Simulation summary

Crystal, Method, Remark, Height of Ir relative to the top atomic plane of the clean surface [Å], Ir off-centering distance [Å], Shortest Ir–Al distance [Å], Shortest Ir–Ru distance [Å], Bader charge on Ir [e], Largest shift in a host atom's position [Å]
substitutional Ir at the Ru site 4.3 Å below the Al-terminated RuAl(100) surface, rev-vdW-DF2, "run without spin, though it may be magnetic", -4.30, 0.01, 2.60, 2.98, -2.43, 0.02